First-principles data

Crystal  Space group  Case  Theory  Remark  Result
tetragonal PbSn2SSe2(110)  I4/mmm  11.8 Å thick film  DFT-PBEsol  -  mean distance to the nearest neighbour 2.732 Å; distance between the film's outermost nuclei 8.790 Å; shortest distance between two atoms 2.715 Å
tetragonal MgRh2Ni(100)  I-4m2  7.5 Å thick film  DFT-r2SCAN  -  mean distance to the nearest neighbour 2.554 Å; distance between the film's outermost nuclei 6.101 Å; shortest distance between two atoms 2.487 Å
monoclinic In3PSb2(010)  Cm  13.4 Å thick film  DFT-r2SCAN  -  mean distance to the nearest neighbour 2.666 Å; distance between the film's outermost nuclei 12.33 Å; shortest distance between two atoms 2.543 Å
Y2PtTe  -  (11-20) film, thickness t ≈ 10 Å (ordered-cell indices), Sn substitution at the outermost Pt sites  DFT-PBEsol  -  mean distance to the nearest neighbour 2.850 Å; height between the outermost atoms 8.882 Å; distance from a replaced site to the nearest atom of the rest of the film 3.050 Å
monoclinic PtNiZn3(001)  C2/c  8.6 Å thick film  DFT-r2SCAN  -  mean distance to the nearest neighbour 2.540 Å; distance between the film's outermost nuclei 6.801 Å; shortest distance between two atoms 2.461 Å
rock-salt TmAs(110)  Fm-3m  6.1 Å thick film  DFT-PBEsol  -  mean distance to the nearest neighbour 2.813 Å; distance between the film's outermost nuclei 4.077 Å; shortest distance between two atoms 2.771 Å
BaRh2B2  I4/mmm  (101) surface, 11.0 Å film  DFT-r2SCAN  -  mean distance to the nearest neighbour 2.304 Å; distance between the film's outermost nuclei 9.495 Å; shortest distance between two atoms 2.024 Å
cubic MnAu2Zn(110)  Fm-3m  6.6 Å thick film  DFT-r2SCAN  -  mean distance to the nearest neighbour 2.730 Å; distance between the film's outermost nuclei 4.645 Å; shortest distance between two atoms 2.719 Å
rhombohedral Sr2YSbO6(11-20)  R-3  8.8 Å thick film  DFT-HSE06  -  mean distance to the nearest neighbour 2.071 Å; distance between the film's outermost nuclei 7.836 Å; shortest distance between two atoms 1.892 Å
tetragonal Ag2Sn(100)  I4/mmm  3.6 Å thick film  DFT-r2SCAN  -  mean distance to the nearest neighbour 2.827 Å; distance between the film's outermost nuclei 1.680 Å; shortest distance between two atoms 2.820 Å
rhombohedral Sc4Zn3Si(10-10)  R-3m  6.7 Å thick film  DFT-r2SCAN  -  mean distance to the nearest neighbour 2.752 Å; distance between the film's outermost nuclei 5.668 Å; shortest distance between two atoms 2.676 Å
rhombohedral BiSbSeTe2  R-3m  sheet, 2 layers thick  r2SCAN+D3(BJ)  -  mean distance to the nearest neighbour 3.010 Å; height between the outermost atoms 17.33 Å; mean spacing of the layers 10.13 Å
monoclinic Pb5S2I6  C2/m  sheet, 3 layers thick  r2SCAN+rVV10  -  mean distance to the nearest neighbour 2.995 Å; height between the outermost atoms 20.14 Å; mean spacing of the layers 6.756 Å
Ti2Cr2CN3  R-3m  (11-20) surface, 7.4 Å film  DFT-PBEsol  doubtful  mean distance to the nearest neighbour 1.959 Å; distance between the film's outermost nuclei 6.018 Å; shortest distance between two atoms 1.867 Å
orthorhombic YScPd(001)  Pnma  8.3 Å thick film  DFT-r2SCAN  -  mean distance to the nearest neighbour 2.677 Å; distance between the film's outermost nuclei 7.082 Å; shortest distance between two atoms 2.596 Å
Hf2GaC  R-3m  (11-20) surface, 9.8 Å film  DFT-r2SCAN  -  mean distance to the nearest neighbour 2.357 Å; distance between the film's outermost nuclei 8.063 Å; shortest distance between two atoms 2.149 Å
tetragonal Ba2Au5Ga(100)  I4mm  9.8 Å thick film  DFT-r2SCAN  -  mean distance to the nearest neighbour 2.753 Å; distance between the film's outermost nuclei 9.615 Å; shortest distance between two atoms 2.501 Å
tetragonal RbLi2F3(100)  I4/mmm  5.8 Å thick film  DFT-HSE06  -  mean distance to the nearest neighbour 2.022 Å; distance between the film's outermost nuclei 4.002 Å; shortest distance between two atoms 1.796 Å
tetragonal KLaNb2O6(100)  I-42m  5.6 Å thick film  DFT-r2SCAN  -  mean distance to the nearest neighbour 2.040 Å; distance between the film's outermost nuclei 4.893 Å; shortest distance between two atoms 1.886 Å
CaMoO4  I41/amd  (110) surface, 7.8 Å film  DFT-HSE06  -  mean distance to the nearest neighbour 1.850 Å; distance between the film's outermost nuclei 7.205 Å; shortest distance between two atoms 1.746 Å
tetragonal Sc4CoCu3(110)  P4/mmm  11.2 Å thick film  DFT-PBEsol  -  mean distance to the nearest neighbour 2.637 Å; distance between the film's outermost nuclei 9.121 Å; shortest distance between two atoms 2.448 Å
hexagonal Mn5Ir(10-10)  P-62m  7.6 Å thick film  DFT-PBEsol  -  mean distance to the nearest neighbour 2.325 Å; distance between the film's outermost nuclei 6.013 Å; shortest distance between two atoms 2.213 Å
trigonal WTiSi2C4(11-20)  P3m1  6.3 Å thick film  DFT-r2SCAN  -  mean distance to the nearest neighbour 1.874 Å; distance between the film's outermost nuclei 4.968 Å; shortest distance between two atoms 1.770 Å
MgLaY  -  (100) film, about 8 Å thick, with Zn for the outermost Mg  DFT-PBEsol  -  mean distance to the nearest neighbour 3.133 Å; height between the outermost atoms 5.551 Å; distance from a replaced site to the nearest atom of the rest of the film 2.910 Å